With r2SCAN meta-GGA, we obtain for Sc₅OsSn₃ (P6₃/mcm) a density of 6.47 g/cm3, a signed distance to the hull of all other phases (positive above) of 43 meV/atom, an atomisation energy per atom of 4.87 eV/atom and a D(E_F) of 0.52 per eV per atom.
With r2SCAN+D4, we obtain for YSBr (Pmmn) a density of 3.74 g/cm3 and a signed distance to the hull of all other phases (positive above) of -14 meV/atom. In the lab, YSBr (Pmmn) shows a density of 3.79 g/cm³ (FeOCl type, X-ray density).
Calculations on CaYON (P2₁/c) with GGA-PBE yield a density of 4.50 g/cm3, a signed distance to the hull of all other phases (positive above) of 72 meV/atom and an atomisation energy per atom of 5.88 eV/atom.
Calculations on Mn₃W₂Cl₁₂ (C2/m) with r2SCAN+U+rVV10 yield a density of 3.76 g/cm3 and a signed distance to the hull of all other phases (positive above) of 39 meV/atom.
Calculations on HgBrCl (Pnma) with r2SCAN+rVV10 yield a density of 6.11 g/cm3, a signed distance to the hull of all other phases (positive above) of 12 meV/atom and an atomisation energy per atom of 1.86 eV/atom. In experiments on HgBrCl (phase not stated), the density is 5.72 g/cm³.
With r2SCAN+rVV10, we obtain for BaMgHgAs₂ (P3m1) a density of 6.32 g/cm3, a signed distance to the hull of all other phases (positive above) of 7 meV/atom and an atomisation energy per atom of 3.05 eV/atom.
Calculations on AgBiSBr₂ (Cmcm) with r2SCAN meta-GGA yield a density of 6.36 g/cm3, a signed distance to the hull of all other phases (positive above) of -2 meV/atom and an atomisation energy per atom of 2.72 eV/atom.
With GGA-PBEsol, we obtain for V4FeGe3 (P-31m) a density of 7.51 g/cm3 and a D(E_F) of 0.63 per eV per atom.
With r2SCAN+U, we obtain for SrCaMnTiO₆ (Pma2) a density of 4.86 g/cm3 and a signed distance to the hull of all other phases (positive above) of 30 meV/atom.
Calculations on K2ThO3 (C2/c) with r2SCAN meta-GGA yield a density of 5.33 g/cm3, a signed distance to the hull of all other phases (positive above) of -85 meV/atom and an atomisation energy per atom of 5.51 eV/atom. Experiment gives it a density of 5.4 g/cm³ (monoclinic, Li2TiO3 type, experimental density).
Calculations on NaSr₂Pd₃Zn₂ (Cmcm) with r2SCAN meta-GGA yield a density of 6.00 g/cm3, an atomisation energy per atom of 2.95 eV/atom and a D(E_F) of 0.34 per eV per atom.
Calculations on Si₅As₃H (P3̄m1) with r2SCAN+rVV10 yield a density of 3.18 g/cm3, a signed distance to the hull of all other phases (positive above) of 36 meV/atom and an atomisation energy per atom of 4.00 eV/atom.
With r2SCAN meta-GGA, we obtain for Ti₆AgAu (Pm3̄) a density of 7.41 g/cm3 and a D(E_F) of 0.92 per eV per atom.
With r2SCAN+U, we obtain for VO (Amm2) a density of 5.55 g/cm3 and a signed distance to the hull of all other phases (positive above) of 25 meV/atom. In the lab, VO (cubic, defect NaCl type, Fm-3m) shows a density of 5.76 g/cm³.
Calculations on Na₄SiSe₃S (P2₁) with GGA-PBE yield a density of 2.81 g/cm3, a signed distance to the hull of all other phases (positive above) of 5 meV/atom and an atomisation energy per atom of 3.19 eV/atom.
With r2SCAN meta-GGA, we obtain for Cs₂CN₂ (C2/m) a density of 4.20 g/cm3, a signed distance to the hull of all other phases (positive above) of -265 meV/atom and an atomisation energy per atom of 4.27 eV/atom.